When monoclinic B$_{37}$N$_{35}$ (Pm) is calculated with r2SCAN, the modulus of rigidity (G) is 85 GPa and the Young's modulus is 205 GPa.
When the (121) tetragonal LiCu$_{2}$AsS$_{4}$ surface (I$\bar{4}$) is calculated with r2SCAN (remark: may be polar), the specific surface energy is 0.47 J m-2.
We ran PBEsol on the (100) tetragonal Nb$_{4}$CN$_{2}$ surface (I4/mmm) and found that its specific surface energy is 1.86 J m-2.
When orthorhombic Zr$_{3}$GeN (Cmcm) is calculated with r2SCAN, the crystallographic density D$_{x}$ is 7.09 g/cm³, the decomposition energy ΔE$_{d}$ (compound minus competing phases) is -38 meV/atom, the cohesive energy of the solid is 6.45 eV atom⁻¹ and the N(E$_{F}$) is 0.44 per eV per atom.
We ran r2SCAN+rVV10 on half-Heusler FeZrTe and found that its modulus of rigidity (G) is 84 GPa and its Young's modulus is 213 GPa.
When monoclinic LiNi$_{3}$Mo$_{4}$O$_{16}$ (P2) is calculated with r2SCAN, the atomic volume is 10.4 Å^3/atom.
We ran r2SCAN on Hf1 N10 Ta3 Ti2 Y1 (Amm2, orthorhombic) and found that its formation energy per atom is -1.49 eV atom⁻¹.
We ran HSE06 on rhombohedral Tl$_{4}$RhRu$_{3}$O$_{14}$ (R$\bar{3}$m) and found that its theoretical electronic band gap is 0.00 eV.
We ran r2SCAN+rVV10 on the (20$\bar{3}$) monoclinic CuH$_{2}$S$_{4}$ surface (C2/m) (remark: perhaps lowered by a distortion) and found that its specific surface energy is 0.23 J m-2.
We ran r2SCAN on orthorhombic Zr$_{2}$RhB$_{6}$ (Pbam) and found that its crystallographic density D$_{x}$ is 6.61 g/cm³, its decomposition energy ΔE$_{d}$ (compound minus competing phases) is 40 meV/atom, its cohesive energy of the solid is 6.76 eV atom⁻¹ and its N(E$_{F}$) is 0.21 per eV per atom.
We ran r2SCAN+U on SrCu2O4 (I41/a) and found that its net magnetic moment μ is 0.00 μB/atom.
When GdZr6NbO16 (P1) is calculated with r2SCAN, the incompressibility is 150 GPa.
When Mg-site Li ($\mathrm{Li_{Mg}}$) in trigonal Mg$_{2}$Ga$_{2}$Te$_{2}$S$_{3}$ (P$\bar{3}$m1) is calculated with the study of a defect (r2SCAN+rVV10, against HSE06's band edges, with one trapped carrier's self-interaction removed), the ΔH$_{f}$ of the defect at E$_{F}$ = E$_{VBM}$ + E$_{g}$/2 in its most favorable growth limit is 0.88 eV.
We ran r2SCAN on monoclinic Ba$_{2}$P$_{2}$Se$_{6}$ (P2$_{1}$/c) and found that its incompressibility is 25 GPa.
When cubic Co$_{4}$AgSb$_{12}$ (Im$\bar{3}$) is calculated with r2SCAN, the atomic volume is 22.1 Å^3/atom.
When B4MgMo (No. 55) is calculated with r2SCAN, the incompressibility is 209 GPa.